{"compound": "diamond cubic Si", "space_group": "Fd-3m", "system": "interstitial Mn, charge +1, spin 2, about C3v symmetry, nucleus: Mn with 10 Si at 2.40 to 2.78 Å, part of the defect and with the most spin", "method": "r²SCAN on HSE06 geometries", "remark": "not checked against measurements", "⁵⁵Mn NQCC (eQV_zz/h) [MHz]": -39.1}